RbKMoCl4Br2 (C2) by PBEsol+DMFT -> largest local d moment surviving at long times in the paramagnet 1.864 μB, maximum short-time (τ = 0) d-shell moment 2.275 μB
orthorhombic VW₃N₄ (Pmm2), v_W× center (site 2 of 3), 32-atom cell by PBEsol+DMFT -> largest local d moment surviving at long times in the paramagnet 0.237 μB, maximum short-time (τ = 0) d-shell moment 1.758 μB
trigonal LiSr₃Ru₂O₉ (P-3) by PBEsol+DMFT -> largest local d moment surviving at long times in the paramagnet 1.238 μB, maximum short-time (τ = 0) d-shell moment 2.030 μB
(110)-oriented tetragonal Mn₄Co₃Ni surface (P4/mmm), 6.0 Å film by PBEsol+DMFT -> largest local d moment surviving at long times in the paramagnet 3.740 μB, maximum short-time (τ = 0) d-shell moment 3.853 μB
(001)-oriented monoclinic NiFe₂Se₄ surface (C2/m), 10.4 Å film by PBEsol+DMFT -> largest local d moment surviving at long times in the paramagnet 1.975 μB, maximum short-time (τ = 0) d-shell moment 2.442 μB, mass enhancement factor 2.885
tetragonal NiTeO (P4/nmm) by PBEsol+DMFT -> largest local d moment surviving at long times in the paramagnet 1.764 μB, maximum short-time (τ = 0) d-shell moment 1.850 μB
(100)-oriented orthorhombic MgNiO₃ surface (Pnma), 7.7 Å film by PBEsol+DMFT -> largest local d moment surviving at long times in the paramagnet 0.049 μB, maximum short-time (τ = 0) d-shell moment 1.243 μB
rhombohedral MnGa₄ (R-3m), Hf_Mn center, 1 in 6 by PBEsol+DMFT -> largest local d moment surviving at long times in the paramagnet 0.498 μB, maximum short-time (τ = 0) d-shell moment 1.968 μB
cubic Mn₂VSi (F-43m) by PBEsol+DMFT -> largest local d moment surviving at long times in the paramagnet 1.606 μB, maximum short-time (τ = 0) d-shell moment 2.384 μB, mass enhancement factor 2.840
(111)-oriented cubic Hf₂Co₆B surface (Fm-3m), 17.2 Å film by PBEsol+DMFT -> largest local d moment surviving at long times in the paramagnet 0.543 μB, maximum short-time (τ = 0) d-shell moment 1.493 μB, mass enhancement factor 1.742